Computed values

* clean GaAs(111)B-2×2, neutral C atom on As's site, 1.66 nm² cell: HSE06-D3(BJ)//r2SCAN+rVV10 (remark: r2SCAN+rVV10 missed its lab check) segregation energy from the fifth atomic layer to an adatom's place (negative if favourable) -0.11 eV, segregation energy from the fifth atomic layer to the top atomic layer (a site that bears an adatom) (negative if favourable) 0.08 eV, segregation energy from the fifth atomic layer to the top atomic layer (a threefold site) (negative if favourable) -0.03 eV, energy change on moving the solute from the fifth to the third atomic layer (negative if favourable) -0.32 eV